| formula | space group | case | method | remark | surface energy γ [J/m^2] |
|---|---|---|---|---|---|
| K3OBr | P4/mbm | (100) surface, 10.9 Å film | SevenNet-0 (machine-learned potential) | - | 0.2 |
| dhcp FeH (11-20) surface | - | 5.2 Å thin film | MACE-MPA-0 (machine-learned potential) | - | 2.0 |
| orthorhombic Au-Ag compound AuAg2 (100) surface | Immm, #71 | 8.5 Å thin film | DFT-HSE06 | doubtful: it includes the strain energy of another functional's geometry | 1.0 |
| rhombohedral Co-Cu compound Co3Cu (11-20) surface | R-3m, #166 | 7.4 Å thin film | DFT-PBEsol | - | 2.6 |
| monoclinic Cd3ZnS3Se (010) surface | Cm, #8 | 4.1 Å thin film | DFT-r2SCAN | - | 0.3 |
| orthorhombic Zr3GaN (zirconium gallium nitride) | Cmcm, #63 | (110) face, 6.4 Å thin film | DFT-PBEsol | - | 2.2 |
| tetragonal Sc-Ru-Cu compound Sc3Ru2Cu (110) surface | P4/mmm, #123 | 4.5 Å thin film | DFT-PBEsol | - | 1.8 |
| trigonal CdZn2Se2Te (11-20) surface | P3m1, #156 | 6.3 Å thin film | DFT-PBEsol | - | 0.3 |
| orthorhombic Ca-Zn compound Ca3Zn (100) surface | Pnma, #62 | 7.9 Å thin film | DFT-HSE06 | doubtful: it includes the strain energy of another functional's geometry | 0.5 |
| tetragonal Ti-Ir-Ga compound TiIr2Ga (100) surface | I4/mmm, #139 | 4.1 Å thin film | DFT-HSE06 | doubtful: it includes the strain energy of another functional's geometry | 2.6 |
| orthorhombic Mg-V-Ru compound MgV5Ru6 (001) surface | Immm, #71 | 6.3 Å thin film | MACE-MPA-0 (machine-learned potential) | - | 2.5 |
| Sc6Ir5Pt | Cmmm | (010) surface, 19.9 Å film | DFT-HSE06 | doubtful: it includes the strain energy of another functional's geometry | 2.2 |
| Sc2AsSb | P4/mmm | (110) surface, 16.9 Å film | rMS-RPBEl | doubtful: it includes the strain energy of another functional's geometry | 0.5 |
| monoclinic Cu2InAlS2Se2 (100) surface | C2, #5 | 5.5 Å thin film | DFT-HSE06 | - | 0.8 |
| cubic Au-Ag-In compound AuAg3In8 (111) surface | Pm-3m, #221 | 7.6 Å thin film | r2SCAN+SOC | doubtful: it includes the strain energy of another functional's geometry | 0.6 |
| tetragonal SrRuNiSi2 (strontium ruthenium nickel silicide) | I-4m2, #119 | (100) face, 6.0 Å thin film | DFT-PBEsol | - | 1.7 |
| tetragonal PdS (palladium sulfide) | P42/mmc, #131 | (101) face, 12.1 Å thin film | r2SCAN+rVV10 | - | 0.9 |
| MnAlSi | P4/nmm | (001) surface, 11.4 Å film | DFT-r2SCAN | doubtful: it includes the strain energy of another functional's geometry | 1.7 |
| In2Au2Sn | P-3m1 | (0001) surface, 12.8 Å film | DFT-HSE06 | doubtful: it includes the strain energy of another functional's geometry | 0.3 |
| orthorhombic Sc-Ta-Ru compound ScTa2Ru (010) surface | Immm, #71 | 9.0 Å thin film | PET-OMat-S (machine-learned potential) | - | 2.0 |
| tetragonal KCuFCl2 (100) surface | I4/mcm, #140 | 13.9 Å thin film | DFT-r2SCAN | - | 0.3 |
| cubic HfSeTe (110) surface | F-43m, #216 | 11.0 Å thin film | MS-PBEl | doubtful: it includes the strain energy of another functional's geometry | 0.3 |
| orthorhombic BiFeO3 (100) surface | - | 11.1 Å thin film | DFT-r2SCAN | not the ground state | 0.7 |
| trigonal ZrMo2SiC4 (11-20) surface | P3m1, #156 | 5.1 Å thin film | HISS+SOC | doubtful: it includes the strain energy of another functional's geometry | 2.2 |